DFT results

| compound | space group | theory | result |
|---|---|---|---|
| Al8P7As | F-43m | PET-MAD-S 1.6+D3(BJ) (machine-learned potential) | VRH shear modulus G 47.00 GPa; aggregate Young's modulus Y (VRH) 118.0 GPa; C11 122.1 GPa; C12 59.72 GPa; C44 61.85 GPa; Poisson's ratio (Hill) 0.256 |
| Sr4Ag3LiAs4 | #121 | GGA-PBEsol | B0 52 GPa |
| VSiC2 | #160 | PET-MAD-S 1.6 (machine-learned potential) | ΔHf -0.1 eV atom⁻¹ |
| SnCs2Cl2I2 | #139 | HSE06 | mean atomic volume 44 A^3/atom |